DFT results

compound	symmetry	theory	remark	enthalpy of mixing ΔH_mix from the R-3 end members CsAlC2O6 and CsGaC2O6 [meV per atom]
Cs2AlGaC4O12	P-1	HSE12	doubtful: it includes the strain energy of another functional's geometry	0.846